[DFT (PBE)] Y2AlGaO6 in No. 148 (remark: doubtful: the cell and its end members may not have kept one structure): E_mix (ref. YAlO3 and YGaO3, both R-3c) = 2.396 meV atom⁻¹